First-principles data

Calculations on an O atom (bonded to 3 In; 3.69 Å from the defect) at an O vacancy holding one H (charge -1; as H on metal; the missing O was bonded to 1 In, 2 Ga and 1 Zn; nearest metals Ga at 2.0 Å, Zn at 2.0 Å, Ga at 2.2 Å, In at 2.4 Å and Zn at 3.3 Å) in InGaZnO₄ in the amorphous phase with r²SCAN (remark: such values missed their lab check; a learned potential made the glass; it may ionize in a larger cell; metals trap two of the electrons, and in HSE06 such forms are almost never as stable as charge +1) yield a ¹⁷O quadrupolar coupling constant C_Q of 5.14 MHz and an EFG asymmetry parameter η of 0.76.